compound; space group; system; functional; work function [eV]
orthorhombic La2PtCuGe4; Amm2; (0 1 0) facet, 8.7 Å film; DFT-r2SCAN; 3.77